Simulation summary

With HSE06, we obtain for Y10BC (space group C2/m, monoclinic) a formation enthalpy of -0.07 eV/atom. Calculations on BaZrO3 (barium zirconate) (space group I4/mcm, tetragonal) (-1.5% (001) biaxial strain) with rVV10 yield an energy relative to the unstrained structure of 6.511 meV/atom and an average in-plane stress (σxx + σyy)/2 (tensile > 0) of -4.471 GPa. Calculations on LaHgSbO (space group P4/nmm, tetragonal) with r2SCAN+rVV10 (remark: doubtful: it includes the strain energy of another functional's geometry) yield a formation enthalpy of -1.82 eV/atom. With HSE06, we obtain for Cu2HfP2 (space group P-3m1, trigonal) (external pressure of 8 GPa) a V/N of 14.6 Å^3/atom. With GW (G₀W₀@PBEsol), we obtain for W2Se3Te (space group P3m1) (+3% biaxial strain in the (0001) plane) a calculated electronic band gap of 0.75 eV. Calculations on HgZnTe2 (space group I-42d, tetragonal) (external pressure of 4.5 GPa) with r²SCAN yield a lowest ω_opt(Γ) (< 0 if imaginary) of 16.97 cm-1. In experiments on TaNbMo (bcc, Im-3m), the bulk modulus is 174 GPa (polycrystal, as laser-clad deposit, some gas porosity). Calculations on TaNbMo (space group I4/mmm, tetragonal) with PBEsol yield a bulk modulus B0 of 220 GPa. With HSE06, we obtain for Li2LaS3 (space group P-3m1, trigonal) a DOS within ~0.2 eV of EF of 0.623 states/eV per atom, an elastic constant C11 of 73.12 GPa, an elastic constant C12 of 37.72 GPa, an elastic constant C13 of 23.68 GPa, an elastic constant C33 of 48.35 GPa and an elastic constant C44 of -24.34 GPa. With r2SCAN+rVV10, we obtain for K2TlInCl8 (space group I-4, tetragonal) an electron effective mass of 1.04 m₀. With AM05, we obtain for WSe3 (space group Pbcm) (remark: doubtful: it includes the strain energy of another functional's geometry) a formation enthalpy of 0.15 eV/atom. When unstrained MgSiO3 (enstatite, Pbca) is measured, the band gap is 8.8 eV (300 K, normal-incidence specular reflectance). With HISS, we obtain for post-perovskite magnesium metasilicate (applied [010]–[100] shear of +2.25%) a calculated electronic band gap of 8.63 eV. Calculations on RhPd (space group P4/mmm) with LDA yield a product of resistivity and electron mean free path in the ab plane of 4.048 10⁻¹⁶ Ω m² and an out-of-plane (c-axis) ρλ product of 3.550 10⁻¹⁶ Ω m².